Calculated properties

formula	space group	case	theory	remark	absolute Seebeck coefficient S(T = 600 K) at doping level N = 1e+18 cm⁻³ [μV/K]	absolute Seebeck coefficient S(T = 600 K) at doping level N = 1e+19 cm⁻³ [μV/K]	absolute Seebeck coefficient S(T = 600 K) at doping level N = 1e+20 cm⁻³ [μV/K]	absolute Seebeck coefficient S(T = 600 K) at doping level N = 1e+21 cm⁻³ [μV/K]
GaMgTm	P-62m, hexagonal	p-type carriers	r²SCAN with spin–orbit coupling	The undoped crystal's own electrons and holes change the coefficient by 10 μV/K or more up to 10²⁰ per cm³ at 300 K, up to 10²¹ at 600 K and up to 10²¹ at 900 K, and the second set's often at heavier doping and lower temperature too. Those values, of which some even have their sign reversed, hang on the overlap, and on giving electrons and holes the same relaxation time. r2SCAN can close a real gap. In the DFT code and without spin-orbit coupling, HSE06 gives these bands no gap	-34	-34	-32	29
SrMg2CrN4	Pmn21	electrons	HSE06 with spin–orbit coupling	-	-798	-599	-401	-207
Ba2BiCa2SSb	I4mm, tetragonal	p-type carriers	HSE06 with spin–orbit coupling	-	476	295	124	31
monoclinic GaAlO3	C2/m	holes	HSE06 with spin–orbit coupling	-	796	597	399	204
BaIn2O4	P21/c	holes	DFT-HSE06	-	686	488	288	76
ruarsite (AsRuS)	-	electrons as charge carriers	r²SCAN with spin–orbit coupling	The undoped crystal's own electrons and holes change the coefficient by 10 μV/K or more up to 10¹⁹ per cm³ at 900 K, and the second set's often at heavier doping and lower temperature too. Those values hang on the gap, and on giving electrons and holes the same relaxation time. r2SCAN usually makes a gap too narrow. HSE06 gives these bands a gap of 1.51 eV	-693	-496	-304	-152
CuInSSe2Zr	Cmcm, orthorhombic	electrons as charge carriers	r²SCAN with spin–orbit coupling	The undoped crystal's own electrons and holes change the coefficient by 10 μV/K or more up to 10¹⁹ per cm³ at 600 K and up to 10¹⁹ at 900 K, and the second set's often at heavier doping and lower temperature too. Those values hang on the gap, and on giving electrons and holes the same relaxation time. r2SCAN usually makes a gap too narrow. HSE06 gives these bands a gap of 0.79 eV	-241	-439	-260	-78
A-type O3Y2	-	p-type carriers	r²SCAN with spin–orbit coupling	-	690	493	307	171
AgMg2GaSe4	I-42m	holes	r²SCAN with spin–orbit coupling	-	758	560	364	178
monoclinic O2Zr	P21/c, monoclinic	p-type carriers	r²SCAN with spin–orbit coupling	-	754	555	357	161
Föppl-structure Li2O2	-	p-type carriers	r²SCAN with spin–orbit coupling	-	850	652	454	257
Na3SmBr6	R-3	electrons	DFT-HSE06	-	-788	-589	-391	-192
BiInS2	R-3m, rhombohedral	electrons as charge carriers	r²SCAN with spin–orbit coupling	The undoped crystal's own electrons and holes change the coefficient by 10 μV/K or more up to 10²¹ per cm³ at 300 K, up to 10²¹ at 600 K and up to 10²¹ at 900 K, and the second set's often at heavier doping and lower temperature too. Those values hang on the overlap, and on giving electrons and holes the same relaxation time. r2SCAN can close a real gap. HSE06 gives these bands no gap	-3	-3	-3	-3
AsLaSrTe	R3m, rhombohedral	electrons as charge carriers	HSE06 with spin–orbit coupling	-	-576	-378	-190	-57
RhS4Sb	C2/m, monoclinic	electrons as charge carriers	r²SCAN with spin–orbit coupling	The undoped crystal's own electrons and holes change the coefficient by 10 μV/K or more up to 10¹⁸ per cm³ at 900 K, and the second set's often at heavier doping and lower temperature too. Those values hang on the gap, and on giving electrons and holes the same relaxation time. r2SCAN usually makes a gap too narrow. HSE06 gives these bands a gap of 1.69 eV	-741	-542	-344	-150
PbS4Tl2Zr	C2/c, monoclinic	p-type carriers	r²SCAN with spin–orbit coupling	The undoped crystal's own electrons and holes change the coefficient by 10 μV/K or more up to 10¹⁸ per cm³ at 900 K, and the second set's often at heavier doping and lower temperature too. Those values hang on the gap, and on giving electrons and holes the same relaxation time. r2SCAN usually makes a gap too narrow. HSE06 gives these bands a gap of 1.19 eV	474	280	120	57